DFT results

Our DFT code (r2SCAN, Freysoldt) run on F (CN = 3) neighboring Ti in the HfO2 lattice with Δμ(O) set to −4.5 eV finished: depth of the first electron = 1.71 eV, relaxation energy of the first electron = 0.880 eV, binding energy = 0.0426 eV
VASP (PBEsol, Makov-Payne) run on fourfold-coordinated vacancy adjacent to Ge and Sc in Y2O3 at Δμ(O) = −2 eV finished: depth of the first electron = 2.05 eV, optical depth of the first electron = 3.76 eV, correlation energy U = -0.871 eV